Simulation summary

At the r²SCAN+rVV10 with spin–orbit coupling level, an adatom of Fe on free-standing monolayer h-BN (remark: such values missed their lab check) shows a (+1/0) defect level above the top of the valence band of 0.99 eV, a charge-state transition energy E(+1/0) on the absolute vacuum scale of -5.05 eV, a (0/-1) defect level above the top of the valence band of 4.44 eV and a charge-state transition energy E(0/-1) on the absolute vacuum scale of -1.60 eV.
According to harmonic transition-state theory on RPBE//rev-vdW-DF2, the elementary step *SiI<sub>3</sub>OCH(CH<sub>3</sub>)<sub>2</sub> → *SiI<sub>2</sub>OCH(CH<sub>3</sub>)<sub>2</sub> + *I on the Si/Ti-terminated (131) facet of TiSi<sub>2</sub> (C54 structure, a < b < c) (remark: it probably has a faster way to split) has a log10(k<sub>rev</sub>/s⁻¹) at 300 °C, per site at unit coverages of 0.1 and a log10 of the reaction probability per gas-surface collision at 300 °C of 0.0.
According to harmonic transition-state theory on rev-vdW-DF2, the reaction Rh(CH2CHCH2)3* + O* → Rh(CH2CHCH2)2(CH2CHCH)* + OH* on Rh(111) (remark: this method missed its lab check on barriers; a lower path, on which other bonds change too, may exist; the barrier may be far too high, as the path may not begin at the reactant's lowest pose) has a common logarithm of the rate constant of the forward reaction in s⁻¹ per site, at 200 °C and unit coverages of 0.0, a common logarithm of the rate constant of the forward reaction in s⁻¹ per site, at 300 °C and unit coverages of 2.3 and a common logarithm of the rate constant of the forward reaction in s⁻¹ per site, at 400 °C and unit coverages of 4.0.
At the LAK ΔSCF on r²SCAN geometries level, an In atom (with a share of the trapped electrons; neighbours O at 2.17, 2.21, 2.34, 2.51 and 2.58 Å; nearest metal In at 3.06 Å; 2.91 Å from the defect) at interstitial H (charge -1; as a hydroxyl; nearest metals In at 2.3 Å, Zn at 2.4 Å, In at 2.5 Å, In at 2.7 Å and In at 2.9 Å) in non-crystalline In–Ga–Zn oxide with [In]:[Ga]:[Zn] = 10:1:1 (remark: not checked against measurements; a learned potential made the glass; it may ionize in a larger cell; metals trap two of the electrons, and in HSE06 such forms are almost never as stable as charge +1; includes a lasting rearrangement of the glass; without the cell's charged background, about 0.2 eV higher per unit of positive charge) shows a XPS chemical shift ΔE<sub>b</sub> of the In 3d level relative to its mean in the defect-free film of -0.62 eV.
At the r²SCAN+rVV10 level, the band of the bend of CH bonded to two C and Co (mixed with the C-C stretch of CH bonded to two C and Co; the highest in wavenumber of 6 such; 2 modes per cell) at the reacting site after the step CoCp(CO)2 → Co(C5H5)(CO)* + CO* on clean Ir(111) surface (1.0 nm² cell) (remark: such values missed their lab check in r2SCAN+rVV10; the product may have lower forms) shows a harmonic wavenumber of the lowest mode in the band of 1438 cm^-1 and a highest harmonic normal-mode frequency within the band of 1444 cm^-1.
At the TASK level, near-interface C_O in an a-Al<sub>2</sub>O<sub>3</sub>/a-InGaZnO<sub>4</sub> stack (6.3 Å into the amorphous InGaZnO4 from interface 2) (remark: one site in one model; one charge is only metastable; the defect moves or rebonds away from this site; includes a wider rearrangement of the stack; an unsure charge correction; its depth differs with its charge; the same calculation in HSE06 missed its lab check) shows a +6/+4 CTL referenced to the VBM of amorphous InGaZnO<sub>4</sub> of 4.06 eV.
At the RPBE on r²SCAN geometries level, Hf_i in amorphous WSi<sub>2</sub> (relaxed from the largest voids, mean over sites) (remark: not checked against measurements; a learned potential made the glass) shows a solution energy referenced to bulk Hf of -1.11 eV.
At the r²SCAN+rVV10//rev-vdW-DF2 level, an adlayer of acac on Al/Cu-terminated θ-CuAl2(101) (1.88 nm² cell, acac: acetylacetonate) (remark: not checked against measurements; the surface itself rearranges; at best metastable in rev-vdW-DF2) shows an average formation energy per adsorbate at a coverage of 3.7 nm⁻², relative to gas-phase CH<sub>4</sub>, H<sub>2</sub>O and H<sub>2</sub> of 4.46 eV.